Computed values

Task: estimate the DFT-r2SCAN result for Ag on Si's site in 4H-SiC in P63mc (on the 2b site with 4 C neighbours at a mean 1.89 Å).
Answer: distance from the Ag atom to its nearest neighbour, C (charge 0) 2.14 Å, displacement of the Ag atom from the lattice site (charge 0) 0.01 Å, distance from the Ag atom to its nearest neighbour, C (charge -1) 2.14 Å, displacement of the Ag atom from the lattice site (charge -1) 0.01 Å, distance from the Ag atom to its nearest neighbour, C (charge -2) 2.14 Å and displacement of the Ag atom from the lattice site (charge -2) 0.01 Å